DFT results

crystal & space group & case & method & average volume per atom [A^3/atom] \\
\hline
TaGeSb & P4/nmm & - & r2SCAN & 19.1 \\
Au8Zn2Cd & C2/m & - & r2SCAN & 17.1 \\
BaFeSO$_6$ & #149 & - & mBEEF & 12.6 \\
Ga$_4$SiC$_4$ & #186 & - & r2SCAN & 11.9 \\
PuB$_2$C & #166 & +3% biaxial strain parallel to (10$\bar{1}$0) & PET-OMat-S (machine-learned potential) & 11.7 \\
Ag$_3$Zn & #221 & - & HSE06 & 16.9 \\
ScLu$_5$N$_6$ & #12 & - & SevenNet-l3i5 (machine-learned potential) & 13.1 \\
Ag$_2$AlH$_5$ & #123 & - & SevenNet-l3i5 (machine-learned potential) & 10.6 \\
Rb$_3$KIn$_4$P$_4$H$_4$ & #160 & - & PBEsol & 23.8 \\
Fe$_6$CN$_2$ & #162 & P = 20 GPa & SevenNet-0 (machine-learned potential) & 8.6 \\
TaNbAs2 & Imm2 & - & PET-OMat-S (machine-learned potential) & 17.7 \\
Rb2AgAsF6 & Fm-3m & - & PBEsol & 17.3 \\